Calculated properties

Q: What does r2SCAN meta-GGA give for the barium aluminum hydride BaAl2H8 (R-3m)?
A: The formation energy is -0.3 eV per atom.

Task: estimate the r2SCAN meta-GGA result for Y3IrAu2 intermetallic (P4/mmm).
Answer: wavelength of the reflectance dip 490 nm and reflectance R(λ_dip) 33 %

Task: estimate the HSE06 hybrid DFT result for Cs2SiS3 (C2/m).
Answer: computed minimum vertical gap between the valence and conduction bands 4.11 eV and computed band gap with SOC 4.07 eV

Task: estimate the r2SCAN meta-GGA result for Ta2W2Ru intermetallic (I4/mmm).
Answer: abs. cross section per particle volume (small sphere in water, 400–700 nm) 8.9 μm²/μm³ and abs. cross section per particle volume (small sphere in water, 700–1350 nm) 4.0 μm²/μm³

Q: What does r2SCAN meta-GGA give for the titanium telluride Ti2Te3 (C2/m)?
A: The B/G is 1.42, the longitudinal elastic wave velocity (vl) is 3.83 km/s, the transverse sound velocity is 2.31 km/s, the average sound speed v_avg is 2.55 km/s, the Debye temperature θD is 258 K and the minimum lattice contribution to the thermal conductivity is 0.54 W/mK.

Task: estimate the r2SCAN meta-GGA result for La4Mg3Ag intermetallic (P4/mmm).
Answer: B0 38 GPa

Task: estimate the r2SCAN with spin–orbit coupling result for Cs2CdGeCl6 (Fm-3m).
Answer: spin-orbit-induced spin splitting in the valence band 0.00 meV, valence-band spin-splitting constant 0.00 eV Å, conduction-band spin splitting Δc 0.00 meV and coefficient α of the linear-in-k spin splitting in the conduction band 0.00 eV Å

Task: estimate the r2SCAN meta-GGA result for the titanium tantalum indium carbide TiTaInC (P-3m1).
Answer: CIELAB lightness L* 75, redness (a*) -2, b* 3 and CIELAB chroma 4

Task: estimate the r2SCAN meta-GGA result for TbHSe (P-6m2).
Answer: zz component of the H electric-field-gradient tensor in its principal axis system -0.48 ×10²¹ V/m², quadrupole asymmetry parameter for hydrogen 0.00, H NQCC (absolute value) 0.033 MHz, highest nuclear quadrupole resonance frequency of hydrogen 0.025 MHz, zz component of the Se electric-field-gradient tensor in its principal axis system 4.46 ×10²¹ V/m² and quadrupole asymmetry parameter for selenium 0.00

Q: What does r2SCAN+U give for NaTl2PuCl6 (P21/c)?
A: The depth of the opposite-spin VBM below the overall VBM is 1.27 eV and the width of the fully spin-polarized energy window above the CBM is 1.56 eV.

Q: What does r2SCAN with spin–orbit coupling give for UO2(C2O4)·3H2O (P21/c)?
A: The spin-orbit-induced spin splitting in the valence band is 0.00 meV, the valence-band spin-splitting constant is 0.00 eV Å, the conduction-band spin splitting Δc is 0.00 meV and the coefficient α of the linear-in-k spin splitting in the conduction band is 0.00 eV Å.

Task: estimate the r2SCAN meta-GGA result for Y6ScPd3 intermetallic (Cmc2_1).
Answer: shortest Sc–Pd bond length 2.64 Å and shortest Y–Pd bond length 2.70 Å

Q: What does r2SCAN+rVV10 shifted to the HSE06 gap give for C32H30Mn2N2O10 (P-1)?
A: The computed optical absorption onset relative to Eg is 0.01 eV, the direct absorption onset at α = 10 μm⁻¹ is 4.24 eV, the direct absorption coefficient at 589 nm is 0.00 per μm and the theoretical maximum power conversion efficiency of a 0.5 μm thick solar cell from direct absorption is 1.2 %.

Task: estimate the r2SCAN+U result for BaCo(CO3)2 (P-1).
Answer: Co NQCC (absolute value) 90.4 MHz, highest nuclear quadrupole resonance frequency of cobalt 19.0 MHz, zz component of the C electric-field-gradient tensor in its principal axis system 2.95 ×10²¹ V/m² and quadrupole asymmetry parameter for carbon 0.02

Q: What does r2SCAN meta-GGA give for Cs4NaHf3H2F19 (P2_1/m)?
A: The electron effective mass me* along the b direction is 4.6 m0, the electron mass 4° off the a-axis is 4.7 m0 and the electron effective mass at 4° from c* is 6.1 m0.

Q: What does r2SCAN meta-GGA give for the titanium manganese silicide TiMnSi (Pnma)?
A: The shear modulus G is 99.3 GPa, the Young's modulus E is 237 GPa, the Poisson's ratio is 0.19, the crystal density is 5.12 g cm⁻³, the K is 130 GPa and the universal anisotropy index A^U is 0.28.

Task: estimate the r2SCAN meta-GGA result for W6AlGe (Pm-3) (remark: metallic, and in good metals electrons carry most of the heat).
Answer: B/G 1.85, longitudinal elastic wave velocity (vl) 5.40 km/s, transverse sound velocity 3.03 km/s, average sound speed v_avg 3.37 km/s, Debye temperature θD 404 K and minimum lattice contribution to the thermal conductivity 1.0 W/mK

Q: What does r2SCAN meta-GGA give for the yttrium gallium sulfide Y5GaS4 (I4/m)?
A: The real relative permittivity (n² − k²) at 633 nm is -0.56 and the imaginary relative permittivity (2nk) at 633 nm is 9.2.

Q: What does r2SCAN meta-GGA give for the yttrium palladium germanide Y2PdGe (P2_1/m)?
A: The B0 is 86 GPa.

Task: estimate the r2SCAN meta-GGA result for Y4Rh2Ag intermetallic (R-3m).
Answer: ⟨V_Bader⟩(Y) 17.3 Å3, ⟨V_Bader⟩(Rh) 35.1 Å3 and ⟨V_Bader⟩(Ag) 25.2 Å3

Q: What does r2SCAN meta-GGA give for Tl2Zr(AsO4)2 (P-3)?
A: The shear modulus G is 10.4 GPa, the Young's modulus E is 28.7 GPa, the Poisson's ratio is 0.38, the crystal density is 5.51 g cm⁻³, the K is 38.2 GPa and the universal anisotropy index A^U is 5.4.

Task: estimate the r2SCAN meta-GGA result for the indium gallium germanide In2Ga2Ge (P4/mbm).
Answer: mean atomic volume 22 Å³/atom

Task: estimate the r2SCAN+U result for Rb2La2PuO6 (C2/m).
Answer: Pu atomic magnetic moment μ(Pu) 3.55 μ_B

Task: estimate the r2SCAN+rVV10 result for the thallium indium hafnium bromide TlInHfBr6 (P-31c).
Answer: per-atom electron population of the occupied Hf(5d) states 2.5, per-atom electron population of the occupied Br(4p) states 5.3 and occupied Br 4p band center relative to the valence band maximum -2.42 eV

Q: What does r2SCAN+rVV10 give for KTlIn2Te4 (I422)?
A: The shortest In–Te bond length is 2.83 Å, the shortest K–Te bond length is 3.62 Å and the shortest Tl–Te bond length is 3.62 Å.

Q: What does r2SCAN+rVV10 give for the barium silver bismuth arsenide BaAg2BiAs (P4/nmm)?
A: The unscreened plasma frequency is 4.43 eV, the Fermi velocity vF (rms) is 9.19 ×10⁵ m/s, the resistivity–mean free path product (ρλ) is 25.0 ×10⁻¹⁶ Ω m², the lowest Drude plasma frequency is 1.15 eV, the max. plasma freq. is 5.37 eV and the figure of merit ρλ along the optimal transport axis is 17.2 ×10⁻¹⁶ Ω m².

Q: What does r2SCAN+rVV10 give for the neodymium uranium selenide Nd2USe5 (Pnma)?
A: The electron band mass is 1.40 m0.

Task: estimate the r2SCAN meta-GGA result for the silver ruthenium fluoride Ag2RuF8 (C2/m).
Answer: crystal density 4.72 g cm⁻³

Task: estimate the r2SCAN+rVV10 result for the strontium calcium gallium oxide Sr2CaGaO (P4/mmm).
Answer: elastic stiffness C11 81.1 GPa, elastic stiffness C12 20.8 GPa, elastic stiffness C13 32.5 GPa, elastic stiffness C33 104 GPa, elastic stiffness C44 39.4 GPa and elastic stiffness C66 31.8 GPa

Q: What does r2SCAN+rVV10 give for PtAlTe4 (C2/m)?
A: The real relative permittivity (n² − k²) at 633 nm is 4.6 and the imaginary relative permittivity (2nk) at 633 nm is 24.

Q: What does r2SCAN+rVV10 give for Ba6Zn2Ga (Fmmm)?
A: The per-atom electron population of the occupied Ba(5p) states is 6.0, the mean energy of the filled barium 5p states measured from the Fermi level is -14.28 eV, the per-atom electron population of the occupied Zn(3d) states is 10, the mean energy of the filled zinc 3d states measured from the Fermi level is -7.16 eV, the per-atom electron population of the occupied Ga(4s) states is 1.8 and the mean energy of the filled gallium 4s states measured from the Fermi level is -5.55 eV.

Q: What does r2SCAN meta-GGA give for the nickel gold selenide NiAuSe4 (P2/m)?
A: The unscreened plasma frequency is 2.42 eV, the Fermi velocity vF (rms) is 4.61 ×10⁵ m/s, the resistivity–mean free path product (ρλ) is 40.7 ×10⁻¹⁶ Ω m², the lowest Drude plasma frequency is 1.78 eV, the max. plasma freq. is 3.01 eV and the figure of merit ρλ along the optimal transport axis is 27.0 ×10⁻¹⁶ Ω m².